Calculated properties

DFT (LDA) run on willemite-II N4Si3, neutral Si vacancy, 28-atom cell finished: net spin magnetization integrated over the cell = 4 μB, largest local magnetic moment (spin contribution) = 0.666 μB
DFT-PBEsol run on KMo3S3 (P63/m), Nb substituting for Mo, 1 in 12 (remark: doubtful) finished: net spin magnetization integrated over the cell = 0.202 μB, largest local magnetic moment (spin contribution) = 0.020 μB